| Crystal | Symmetry | Case | Theory | Remark | Result |
|---|---|---|---|---|---|
| TiNbC2 | #123 | - | AM05 | - | electronic density of states near the Fermi level (within about 0.2 eV) 0.319 states/eV per atom; average Fermi velocity 6.423 10⁵ m/s |
| TaTi2Al6 | C222 | at 20 GPa | PBEsol | doubtful: the average over energy may be far from the value at the Fermi level itself, and can even change the other way | electronic density of states near the Fermi level (within about 0.2 eV) 1.030 states/eV per atom |
| MnNiAl | #194 | -1% [1-100] uniaxial strain | PBE | - | electronic density of states near the Fermi level (within about 0.2 eV) 0.654 states/eV per atom; spin polarization near E_F -44.36 %; largest atomic spin magnetic moment 2.973 Bohr magnetons; strain-induced change in total energy 0.928 meV atom⁻¹; uniaxial stress (tension positive) -2.227 GPa |
| Ni2SeS | #187 | +1% [1-100] uniaxial strain | PBE | - | electronic density of states near the Fermi level (within about 0.2 eV) 0.666 states/eV per atom; average Fermi velocity 3.572 10⁵ m/s; strain-induced change in total energy 0.301 meV atom⁻¹; uniaxial stress (tension positive) 0.646 GPa |
| AgCuAl | #156 | external pressure of 9 GPa | r²SCAN | - | electronic density of states near the Fermi level (within about 0.2 eV) 0.280 states/eV per atom; average Fermi velocity 9.479 10⁵ m/s |
| TaTi2N3 | #8 | - | revTPSS | - | electronic density of states near the Fermi level (within about 0.2 eV) 0.720 states/eV per atom |
| FeCo4 | #12 | uniaxial ε_[100] = +3%, ε_⊥ = 0 | optB88-vdW | - | electronic density of states near the Fermi level (within about 0.2 eV) 1.034 states/eV per atom; spin polarization near E_F -68.13 %; largest atomic spin magnetic moment 2.574 Bohr magnetons |
| Ga4Sb3As | #215 | with the lattice vectors of Ga4Sb3P | r2SCAN+SOC | doubtful | electronic density of states near the Fermi level (within about 0.2 eV) 0.013 states/eV per atom |
| thorium hexaboride (ThB6) | #221 | under biaxial strain of +1.6% in the (001) plane, other dimensions fixed | optB86b-vdW | - | electronic density of states near the Fermi level (within about 0.2 eV) 0.240 states/eV per atom |
| Ga4Sb3P | #215 | - | PBEsol | - | electronic density of states near the Fermi level (within about 0.2 eV) 0.035 states/eV per atom |
| Nb2CoNiSi2 | R-3m | - | PBEsol | doubtful | electronic density of states near the Fermi level (within about 0.2 eV) 0.506 states/eV per atom |
| HfTiN2 | Pmmn | +1.5% biaxial strain in the (001) plane, other dimensions held | WC | - | electronic density of states near the Fermi level (within about 0.2 eV) 0.386 states/eV per atom |
| MgAg2 | C2/c | - | LAK | - | electronic density of states near the Fermi level (within about 0.2 eV) 0.253 states/eV per atom |
| Na2ZrWS4 | #187 | - | PBE | - | electronic density of states near the Fermi level (within about 0.2 eV) 0.725 states/eV per atom |
| Pb2Si | #44 | external pressure of 4 GPa | LDA | - | electronic density of states near the Fermi level (within about 0.2 eV) 0.098 states/eV per atom |
| MgW | Cmmm | +1.5% biaxial strain in the (001) plane | SCAN | - | electronic density of states near the Fermi level (within about 0.2 eV) 0.518 states/eV per atom; average Fermi velocity 5.164 10⁵ m/s; strain-induced change in total energy 9.312 meV atom⁻¹; average in-plane stress (σ_xx + σ_yy)/2 (tensile > 0) 5.930 GPa |